Calculations on Ca4Pd3 (space group I-43d) (no spin) with DFT-r2SCAN yield an E<sub>form</sub> of -0.58 eV atom⁻¹.

With r²SCAN+U, we obtain for BiMn<sub>2</sub>O<sub>6</sub> (space group P-31m) an E<sub>form</sub> of -1.65 eV atom⁻¹.

Calculations on Ca<sub>3</sub>Al<sub>3</sub>NbSi<sub>2</sub>O<sub>14</sub> (space group P321) with DFT-HSE06 yield an E<sub>form</sub> of -3.12 eV atom⁻¹.

With DFT-r2SCAN, we obtain for LaZrPd<sub>6</sub> (space group P4/mmm) an E<sub>form</sub> of -0.83 eV atom⁻¹.

With r²SCAN+rVV10, we obtain for Ga<sub>4</sub>SnSb<sub>2</sub>Se (space group I-42m) an E<sub>form</sub> of -0.22 eV atom⁻¹.

Calculations on CaCu<sub>2</sub>O<sub>4</sub> (space group I4<sub>1</sub>/a) with r²SCAN+U yield an E<sub>form</sub> of -1.48 eV atom⁻¹.

Calculations on FeAl4Si (space group I4/mcm) with DFT-r2SCAN yield an E<sub>form</sub> of -0.13 eV atom⁻¹.

Calculations on HfTe<sub>4</sub> (space group P4/mcc) with r²SCAN+rVV10 yield an E<sub>form</sub> of -0.58 eV atom⁻¹.

Calculations on NaSn<sub>4</sub>Se<sub>5</sub> (space group I4/m) with r²SCAN+rVV10 yield an E<sub>form</sub> of -0.60 eV atom⁻¹.

Calculations on Mn<sub>2</sub>In<sub>2</sub>Ge (space group P-3m1) with DFT-r2SCAN yield an E<sub>form</sub> of -0.04 eV atom⁻¹.

Calculations on Ca<sub>3</sub>AlN<sub>3</sub> (space group P6<sub>3</sub>/m) with DFT-r2SCAN yield an E<sub>form</sub> of -1.14 eV atom⁻¹.

With r²SCAN+U, we obtain for U<sub>3</sub>O<sub>7</sub>F (space group Amm2) an E<sub>form</sub> of -3.53 eV atom⁻¹.

Calculations on Tb2(CN2)NBr (space group Cmmm) with DFT-r2SCAN yield an E<sub>form</sub> of -1.51 eV atom⁻¹.

Calculations on K4MnO4 (space group P-1) with DFT-r2SCAN yield an E<sub>form</sub> of -1.72 eV atom⁻¹.

Calculations on Zr<sub>4</sub>CN<sub>3</sub> (space group R-3m) with DFT-r2SCAN yield an E<sub>form</sub> of -1.73 eV atom⁻¹.

With r²SCAN+rVV10, we obtain for LuBiTe<sub>3</sub> (space group R3m) an E<sub>form</sub> of -0.89 eV atom⁻¹.

With optB86b-vdW, we obtain for Ca<sub>2</sub>Cu (space group Pnma) an E<sub>form</sub> of -0.12 eV atom⁻¹.

Calculations on V<sub>2</sub>RuC (space group P6<sub>3</sub>/mmc) with DFT-r2SCAN yield an E<sub>form</sub> of -0.46 eV atom⁻¹.

With DFT-r2SCAN, we obtain for YPd<sub>2</sub>Sn (space group Pnma) an E<sub>form</sub> of -0.86 eV atom⁻¹.

With DFT-r2SCAN, we obtain for Sm<sub>2</sub>Ge<sub>2</sub>O<sub>7</sub> (space group C2/m) an E<sub>form</sub> of -2.78 eV atom⁻¹.

Calculations on Cu<sub>2</sub>ZnSiTe<sub>2</sub>Se<sub>2</sub> (space group C2) with DFT-HSE06 yield an E<sub>form</sub> of -0.41 eV atom⁻¹.

Calculations on La<sub>2</sub>IrCu<sub>3</sub> (space group R-3m) with DFT-r2SCAN yield an E<sub>form</sub> of -0.28 eV atom⁻¹.

Calculations on Li<sub>2</sub>ThTe<sub>3</sub> (space group C2/m) with HSEsol yield an E<sub>form</sub> of -1.28 eV atom⁻¹.

With r²SCAN+U, we obtain for Sr<sub>2</sub>MnTiO<sub>6</sub> (space group Fm-3m) an E<sub>form</sub> of -3.01 eV atom⁻¹.

Calculations on HgGaSbTe (space group Pmn2<sub>1</sub>) with r²SCAN+rVV10 yield an E<sub>form</sub> of -0.19 eV atom⁻¹.

With DFT-r2SCAN, we obtain for Hf<sub>2</sub>Te (space group C2/m) an E<sub>form</sub> of -0.56 eV atom⁻¹.

Calculations on Ba4LaO(BO3)3 (space group Cm) with DFT-r2SCAN yield an E<sub>form</sub> of -3.09 eV atom⁻¹.

With DFT-r2SCAN, we obtain for Ca<sub>5</sub>ScO<sub>6</sub> (space group C2/m) an E<sub>form</sub> of -3.17 eV atom⁻¹.

Calculations on RbTbSe<sub>2</sub> (space group R-3m) with DFT-r2SCAN yield an E<sub>form</sub> of -2.04 eV atom⁻¹.

With optB86b-vdW, we obtain for TiBi<sub>2</sub>H (space group R3m) an E<sub>form</sub> of -0.20 eV atom⁻¹.

With DFT-r2SCAN, we obtain for Y<sub>2</sub>Si<sub>3</sub> (space group Imm2) an E<sub>form</sub> of -0.67 eV atom⁻¹.

Calculations on TiSnTe<sub>4</sub> (space group Cmc2<sub>1</sub>) with HSE06+D3 yield an E<sub>form</sub> of -0.47 eV atom⁻¹.